Simulation summary

## SiO$_2$(101) (α-cristobalite, 4.9 single silanols/nm²), band of the O-H stretch of weakly hydrogen-bonded OH bonded to Si (the higher in wavenumber of 2 such; 3 modes per cell) at the reacting site before the step O-H* + HfI4 → O-HfI3* + HI, 1.6 nm² cell
r2SCAN+rVV10 results
remark: such values missed their lab check in r2SCAN+rVV10; rough for a hydrogen-bonded group
Morse estimate of the anharmonic vibrational wave number: 3582 cm^-1